Simulation summary

| crystal | space group | functional | net moment [μB per atom] |
|---|---|---|---|
| monoclinic MgSr$_3$Ge$_2$O$_8$ | P2$_1$/c | DFT-r2SCAN | 0.00 |